Computed values

We ran r²SCAN+rVV10 on Zn2InGe2As5 (space group #20) and found that its theoretical band-gap energy is 0.49 eV.
We ran DFT (r2SCAN) on lutetium palladium arsenide (LuPdAs) (space group #189) and found that its density is 10.73 g/cm^3, its energy above the convex hull of competing phases is 27 meV atom⁻¹, its cohesion energy is 5.00 eV/atom and its D(EF) is 0.11 per eV per atom.
We ran hybrid DFT (HSE06) on sodium rhenium nitride (NaReN2) (space group #160) and found that its theoretical minimum direct energy gap is 2.69 eV.
When palladium beryllium germanide (Pd2Be2Ge) (space group #139) is calculated with DFT (r2SCAN), the magnetization M is 0.00 Bohr magnetons per atom.